DFT results

Task: estimate the ωB97M-V/C-PCM//B3LYP-D4 result for the aqueous oxidation of the Ge-H bond of GeH(SiH3)2-H (a cluster model of SiGe) by H2SO5 (3 further explicit waters, etchant at 1 mol/L, its parts already together, one-step oxidation) (remark: this method missed its lab check; the change with temperature is unreliable; B3LYP-D4 and ωB97M-V disagree, so the saddle may be misplaced; probably too high, as this functional overestimates saddles with a long O-O bond; ωB97M-V's barriers for Ge and SiGe are far above those from measured etch rates).
Answer: base-10 logarithm of the per-bond Eyring rate in s⁻¹ at 80 °C and a pre-associated etchant concentration of 1 mol L⁻¹ -9.9 and base-10 logarithm of the per-bond Eyring rate in s⁻¹ at 130 °C and a pre-associated etchant concentration of 1 mol L⁻¹ -8.1